First-principles data

We ran DFT-PBEsol on TaNbMo2As8 (space group Pm) and found that its B0 is 148 GPa.
We ran DFT-PBEsol on the (001) surface of TaPd2 (space group I4/mmm) (8.4 Å film) and found that its density of states within about 0.2 eV of the Fermi energy is 0.918 states/eV per atom.
When Zn on the Hg site (Zn(Hg)) (site 1 of 2) in CuHg2BS4 (space group I-4) (1 in 8) is calculated with DFT-r2SCAN, the substitution energy is -1.49 eV.
We ran r2SCAN+D3(BJ)-ATM+SOC on a neutral vacant Sb site (Va(Sb)) (site 4 of 4) in Al6NAsSb4 (space group C2) (36-atom cell, from the pure elements) (remark: doubtful: it includes the strain energy of another functional's geometry) and found that its formation enthalpy is 2.82 eV.
When a neutral vacant As site (Va(As)) in barium gold tin arsenide (Ba2Au2SnAs) (space group P-6m2) (24-atom cell, from the pure elements) is calculated with r2SCAN+SOC (remark: doubtful: it includes the strain energy of another functional's geometry), the formation enthalpy is 2.14 eV.
When NaCuAgPS4 (space group I-4) is calculated with DFT-r2SCAN, the V/N is 20.6 Å3/atom.
We ran BEEF-vdW on the (11-20) surface of Co5Pd3 (space group P3m1) (6.5 Å film) and found that its work function is 4.77 eV.
We ran r2SCAN-L on Pb2HgSnTe2Se2 (space group P2/m) (remark: doubtful: it includes the strain energy of another functional's geometry) and found that its mixing enthalpy with respect to P2/m Pb2HgSnTe4 and P2/m Pb2HgSnSe4 is 7.843 meV atom⁻¹.
When the (110) facet of intermetallic MgAu2Sn (space group Fm-3m) (7.1 Å film) is calculated with DFT-PBEsol, the work function is 4.38 eV.
We ran DD-r2SCANH on Ba on the K site (Ba(K)) (site 2 of 2) in cesium potassium indium chloride (CsK2InCl6) (space group R3) (1 in 6) and found that its calculated energy separation between the highest filled and lowest empty states is 3.447 eV, its net spin magnetization integrated over the cell is 1 μB and its highest spin moment of any atom is 0.503 μB.
When the (001) facet of scandium nickel aluminum silicide (Sc2NiAl4Si2) (space group I4/mmm) (9.3 Å film) is calculated with DFT-r2SCAN, the density of states within about 0.2 eV of the Fermi energy is 0.628 states/eV per atom.
When Ta on the vanadium site (Ta(V)) in silver vanadium telluride (Ag3VTe4) (space group Pmn2_1) (1 in 4) is calculated with DFT-PBEsol, the calculated energy separation between the highest filled and lowest empty states is 0.100 eV.
We ran r2SCAN-L on Ag on the W site (Ag(W)) in WC-type WN (1 in 18) (remark: doubtful: it includes the strain energy of another functional's geometry) and found that its substitution energy is 0.24 eV.
We ran HSE12s on Pd2Au6Al (space group C2/m) and found that its density of states within about 0.2 eV of the Fermi energy is 0.237 states/eV per atom.
When a neutral Ag vacancy in Ag2CuTiS4 (space group I-42m) (40-atom cell, from the pure elements) is calculated with SOGGA (remark: doubtful: it includes the strain energy of another functional's geometry), the formation enthalpy is 1.25 eV.
We ran DFT-r2SCAN on intermetallic Ta2Ti (space group P6_3/mmc) and found that its mass density is 12.71 g cm⁻³, its mean nearest-neighbour distance is 2.707 Å, its lattice parameter a is 4.780 Å, its lattice parameter c is 5.414 Å, its average nearest-neighbor distance around Ti (CN = 11) is 2.921 Å and its average nearest-neighbor distance around Ta (CN = 11) is 2.964 Å.
We ran DFT-PBEsol on the (100) surface of NbPd (space group C2/m) (13.6 Å film) and found that its work function is 4.48 eV.
When Ti15WSn4C8P4 (space group P3m1) is calculated with DFT-r2SCAN, the lattice parameter a is 6.352 Å and the lattice parameter c is 12.53 Å.
We ran DFT-r2SCAN on Hg on the Cd site (Hg(Cd)) in potassium barium cadmium telluride (K2BaCd2Te4) (space group P-1) (1 in 6) and found that its substitution energy is 0.72 eV.
We ran DFT-r2SCAN on Fe on the Al site (Fe(Al)) (site 5 of 7) in intermetallic WAl4 (space group P1) (1 in 24) and found that its density of states within about 0.4 eV of the Fermi energy is 0.315 states/eV per atom, its spin polarisation near the Fermi level is 1.92 %, its net spin magnetization integrated over the cell is 3.169 μB and its highest spin moment of any atom is 2.857 μB.
When a neutral Ta vacancy in Ta2W2MoRu5 (space group P2/m) (30-atom cell) is calculated with DFT-HSE06, the density of states within about 0.4 eV of the Fermi energy is 0.349 states/eV per atom.
We ran DFT-r2SCAN on Pb substituting for Al (site 3 of 3) in Au8Al3 (space group R-3c) (1 in 12) and found that its substitution energy is 1.72 eV.
We ran DFT-r2SCAN on Cu4Zn2Si2Te7Se (space group P1) and found that its V/N is 25.9 Å3/atom.
We ran r2SCAN+rVV10 on the neutral Sb self-interstitial (Sb(i)) in Sr2Sb2O2S3 (space group C2/m) (27-atom cell) and found that its net spin magnetization integrated over the cell is 1 μB and its highest spin moment of any atom is 0.145 μB.